With r²SCAN+rVV10, we obtain for a neutral As atom on N's site in bare AlN(11-20) (1.07 nm² cell) a mean length of the As atom's bonds to the host (in the top atomic layer) of 2.43 Å, a mean length of the As atom's bonds to the host (in the second atomic layer) of 2.44 Å, a mean length of the As atom's bonds to the host (in the third atomic layer) of 2.41 Å, a mean length of the As atom's bonds to the host (in the fourth atomic layer) of 2.40 Å and a mean length of the As atom's bonds to the host (in the fifth atomic layer) of 2.40 Å.